Compound; System; Theory; Remark; Calculated electronic band gap [eV]
Ruddlesden-Popper Sr5Ti4O13 with 2 Sr replaced by La and 2 Ti replaced by Sc per 2 formula units; lowest arrangement found, stress-free, space group P-1; HSE06 on r²SCAN+rVV10 geometries; not checked against measurements; 3.6